With r2SCAN on r2SCAN+rVV10 geometries, we obtain for an O atom (bonded to C and Si, and to Hf of the surface) of intact adsorbed SiMe3(OMe) on bare monoclinic HfO2(-111) (coverage 0.76 per nm²) a ground-state q$_{Bader}$(O) of -1.38 e, a Bader charge of O with the core hole (hole charge included) of -0.81 e and a Bader electrons gained by the adsorbate upon core-hole creation (overestimates the charge transfer) of 0.13.